Simulation summary

Hf₂MoFe (Fm3̄m) was studied in r2SCAN, where its DOS within ~0.2 eV of E_F equals 1.246 states/eV per atom.
Within HSE06, Fe₂Co (Cmmm) is found to have a magnetization M of 2.5 μB per atom.
Al₇P₄Sb₂As (P1) was studied in PBEsol, where its Vickers hardness (empirical model) equals 5.892 GPa, its v_L (polycrystal) equals 6.198 km s⁻¹, its transverse acoustic velocity v_T in polycrystalline form equals 3.459 km s⁻¹ and its θ_D^el equals 403.4 K.
AlB2P3 (P3m1) (at 12 GPa) was studied in HSE06, where its average volume per atom equals 13 Å³ per atom.
Within PBEsol, LiO₈ (Cm) (at 1.5 GPa) is found to have an average volume per atom of 10 Å³ per atom.
Within r2SCAN, Ga₃Al₅As₄P₄ (R3m) (remark: without LO-TO splitting) is found to have a top zone-centre optical mode of 469 cm⁻¹.
CuGaSeTe (Cc) was studied in PET-OMat-S (machine-learned potential) (remark: without LO-TO splitting), where its top zone-centre optical mode equals 217 cm⁻¹.
CaMnS2O8 (C2/m) was studied in r²SCAN+rVV10, where its average volume per atom equals 13 Å³ per atom.